Calculated properties

We ran r2SCAN+rVV10 on a (0001)-oriented surface of C2F6HgO6S2 (R-3) and found that its EA (semi-local DFT) is 3.72 eV and its IE (semilocal DFT) is 7.70 eV.